DFT results

Formula; Symmetry; Case; Functional; Remark; Result
CH3CHOH* dissociation to CH3COH* + H* at the (111) surface of platinum; -; -; RPBE//rev-vdW-DF2; -; activation barrier from the adsorbed reactant 0.55 eV
a rearranged form of hydroxylated tetragonal SrTiO3(001), SrO-ended, with OH that bridge two Sr and lattice OH, after adsorbing 1.7 HCl per nm²; -; 1.21 nm² cell; r2SCAN+rVV10; a rebuilt layer, which a real surface needn't reach; number of broken back bonds in the cell 2
a bilayer of HfSSe (Se-Hf-S from the bottom) on SnS2 in AbC CbA stacking; -; sites lettered from the bottom, anions in capitals, strained to a common lattice; optB86b-vdW; "not checked against measurements; sensitive to the choice of valence shells"; "energy relative to AbC AcB stacking 68.93 meV per unit cell; interlayer spacing between the facing atomic planes 3.645 Å"
diamond (C); -; Fe interstitial (Fe_i), charge +2, no free-carrier scattering, 1e20 defects/cm³; r2SCAN + T-matrix and Boltzmann transport; this method missed its lab check on dopants that give free carriers; "mean phonon-defect scattering rate (4 THz) 13 ns⁻¹; mean phonon-defect scattering rate (6 THz) 780 ns⁻¹; mean phonon-defect scattering rate (8 THz) 200 ns⁻¹; mean phonon-defect scattering rate (12 THz) 350 ns⁻¹; mean phonon-defect scattering rate (16 THz) 220 ns⁻¹; mean phonon-defect scattering rate (24 THz) 190 ns⁻¹"
4H-SiC(0001) terminated by OH at full coverage, one per top Si atom; -; reaction O-H* + SiH3(NiPr2) → O-SiH3* + HNiPr2 (first ligand exchange), 0.98 nm² cell; rev-vdW-DF2//r2SCAN+rVV10; "r2SCAN+rVV10 missed its lab check on barriers; a higher saddle may lie on the way; a lower path may exist; on the hexagonally stacked one of this polytype's two terraces"; "activation barrier (from the adsorbed state) 0.59 eV; transition-state energy (relative to the separated reactants) 0.15 eV"
reaction Ti(CH3CH(CH3)O)* + H* → Ti* + CH3CH(CH3)OH* on Si/Ti-terminated Ti5Si3(0001); -; -; rev-vdW-DF2; "the program warned about an electronic state; the saddle is only one stage's, and another may be higher; DFT didn't follow the whole path"; "Ti-O distance in the transition state (breaking bond) 2.15 Å; O-H distance in the transition state (forming bond) 1.21 Å; magnitude of the transition state's imaginary frequency (rigid slab) 1234 cm-1; zero-point correction to the forward barrier -0.06 eV"
N2 on (CH3)3CN/Mo(110) at a precoverage of 2.9 (CH3)3CN/nm²; -; 1.75 nm² cell; RPBE//rev-vdW-DF2; the same calculation in rev-vdW-DF2 missed its lab check on clean surfaces; adsorption energy (negative if bound) -0.47 eV
Mo(C6H6)2 adsorbed on Si-terminated tetragonal MoSi2(112) precovered with 6.1 Cl per nm²; -; 1.65 nm² cell; rev-vdW-DF2; "the surface itself rearranges; includes a transfer of charge that depends on the cell, and is probably overstated; the search may have missed a lower arrangement of the layer; may include a further rebuilding of the surface"; "longest Mo-C bond length within the adsorbate 2.29 Å; C-C bond length within the adsorbate 1.42 Å"
Si dangling bond backed by two Si and one O, with the dangling-bond Si swapped for P, near the HfSiO4 interface on Si(001); -; 0.6 Å into the Si from interface 2, the lower (001) face of Si against HfSiO4; HISS; "one site in one model; not checked against measurements"; passivation reaction energy (negative if exothermic) exchanging atoms with black P and Si (Fermi level at mid-gap of Si) -0.44 eV
rhombohedral LaAlO3; R-3c, rhombohedral; Ni-on-Al substitution (NiAl), in its lowest form at each charge; HSE06; "rough, as the host's stress is far from linear; the supercell may bias an open shell's anisotropy; not checked against measurements"; "slope of the formation energy with tensile biaxial strain in the (001) plane (charge -1, Fermi level at the valence band top) -161 meV/%; slope of the formation energy with tensile strain under uniaxial stress along [100] (charge -1, Fermi level at the valence band top) -35 meV/%"
monoclinic HfO2; P21/c; Al on Hf's site next to Nb on Hf's site, charge -1, spin 1/2, about C1 symmetry, nucleus: O with 1 Nb at 2.03 Å and 2 Hf at 2.08 to 2.10 Å, 2.03 Å from the atom with the most spin; PBEsol on HSE06 geometries; -; "isotropic ¹⁷O hyperfine coupling a 3.31 MHz; axial ¹⁷O hyperfine coupling b (A∥ = a + 2b) -4.30 MHz; quadrupole coupling eQVzz/h of ¹⁷O 2.29 MHz; net spin on the atom (in its Voronoi cell) 0.040 electrons"
OsAl; Pm-3m, cubic; -; r²SCAN; not checked against measurements; bulk ballistic conductance per area at 300 K (along [1-10]) 1.36 ×10¹⁵ S/m²
TaN; P-62m, hexagonal; Cd-on-Ta substitution (CdTa), the lowest of the inequivalent sites; PBEsol on r2SCAN geometries; "not checked against measurements; may not be converged with the cell's size"; solution energy (against bulk Cd and bulk Ta) 4.17 eV
the reaction AlH3(N(CH3)3)* → AlH2(N(CH3)3)* + H* on Al-terminated Al3Ta(110) precovered with 7.2 Cl per nm²; -; 1.4 nm² cell; r2SCAN+rVV10//rev-vdW-DF2; "the same calculation in rev-vdW-DF2 missed its lab check on clean surfaces' barriers; the layer has a lower arrangement that the search missed; the surface itself rearranges; may include a further rebuilding of the surface; the clean surface's value is doubtful"; energy of the transition state less that on the clean surface, both relative to the gas -0.03 eV
PtAl2; Fm-3m, cubic; N interstitial (N_i), most stable site, N next to 4 Al, host Pt displaced off the lattice sites; r²SCAN; -; "vibrational energy ħω of N in the fixed host (lowest of three modes) 42 meV; vibrational energy ħω of N in the fixed host (middle of three modes) 61 meV; vibrational energy ħω of N in the fixed host (highest of three modes) 61 meV"
ZnInGaO4; R3m, rhombohedral; Sn-on-In substitution (SnIn), ordered model, charge +1, no free-carrier scattering, 1e20 defects/cm³; PBEsol (partly with r2SCAN force constants) + T-matrix and Boltzmann transport; "the same calculation in r2SCAN missed its lab check on dopants that give free carriers; the real, disordered material conducts heat much less well"; mean phonon-defect scattering rate from the mass change alone (3 THz) 0.27 ns⁻¹
Na2Si2O5 with an amorphous structure; -; one H2 molecule, at one cell's lowest site, centred 2.47 Å from the nearest atom of the undisturbed glass, closest contact H to O 2.36 Å; PBE0-D3(BJ) on r2SCAN+rVV10 geometries; "not checked against measurements; a learned potential made the glass; bonds of the glass change"; solution energy (from the free gas, negative if bound) -0.16 eV
MgF2(110); -; ligand transfer F* + SiCl4 → Cl* + SiFCl3, which hands Cl to a top Mg atom (originally bonded to 5 F), 1.58 nm² cell; HSE06-D3(BJ)//r2SCAN+rVV10; "not checked against measurements; the ligand ends on another atom"; "reaction energy (from the separated reactants to the separated products) -0.21 eV; desorption energy of the gaseous product 0.26 eV"
amorphous 3:1:1 indium-gallium-zinc oxide; -; "O atom (bonded to 3 In and 1 Zn; to 3 In without the defect; 3.00 Å from the defect) at an O vacancy (charge +2; the missing O was bonded to 3 In and 1 Zn; nearest metals In at 2.5 Å, In at 2.6 Å, Zn at 2.7 Å, In at 2.9 Å and In at 3.4 Å)"; r²SCAN; "such values missed their lab check; a learned potential made the glass"; "quadrupole coupling C_Q of ¹⁷O -4.79 MHz; field-gradient asymmetry η 0.62"
clean (001) surface of anatase TiO2; -; etch step CCl4(g) → CCl3 (near the surface, with no covalent bond to it) + Cl (on 1 Ti), with the surface's Ti-O and Ti-O parted, where the CCl3 is held as a cation (CCl4 breaking its C-Cl bond), 1.28 nm² cell; r2SCAN+rVV10; "not checked against measurements; the saddle may be that of another motion; the surface is metastable, as it has a lower form"; "activation barrier (from the adsorbed state) 0.89 eV; transition-state energy (relative to the separated reactants) 0.29 eV; reverse barrier 0.32 eV; overall barrier (largest rise from any state to a later one) 0.89 eV"
ordered Hf0.5Zr0.5O2; P2_1, monoclinic; Re-on-Hf substitution (ReHf), an ordered alloy; HSE06; -; "distance from the Re atom to its nearest neighbour, O (charge -5) 2.03 Å; displacement of the Re atom from the lattice site (charge -5) 0.97 Å"
amorphous 5:1:3 indium-gallium-zinc oxide; -; "Zn atom (bonded to 5 O; 3.33 Å from the defect) at an O vacancy holding one H (charge +1; as H on metal; the missing O was bonded to 2 In and 2 Zn; nearest metals Zn at 1.8 Å, In at 2.2 Å, In at 2.2 Å, Zn at 2.9 Å and Zn at 3.5 Å)"; HSE06 on r2SCAN geometries; "such values missed their lab check; a learned potential made the glass; the sign means little, as η is near 1"; quadrupole coupling C_Q of ⁶⁷Zn 10.7 MHz
freestanding (010)-oriented HfO2 thin film 6 cation layers thick, cut from the ferroelectric orthorhombic Pca2_1 phase; -; polar axis c, 2×1 cell, bare, doped with 1 La for Hf and 1 interstitial H per 53 Å² cell, dopants in the second cation layer at the face with the higher vacuum level before doping; r2SCAN+rVV10; this method missed its lab check; segregation energy from the film's middle (negative if favorable) -0.600 eV per La
dehydroxylated α-quartz SiO2(0001) with siloxane bridges; -; "etch step (*O)2SiF2 + HF(g) + NH3(g) → (*O)SiF3 + *OH + NH3(g) (HF breaking the Si-O back bond, with NH3 as the proton's relay; once the site has reacted with 2 HF), 1.44 nm² cell"; HSE06-D3(BJ)//r2SCAN+rVV10 with a ωB97M-V cluster correction; "r2SCAN+rVV10 missed its lab check on barriers; a barrierless path may exist; a better way to the gas may need less; a higher saddle may lie on the way; the saddle covers only a later part of the step"; overall barrier (largest rise from any state to a later one, desorption included) 0.99 eV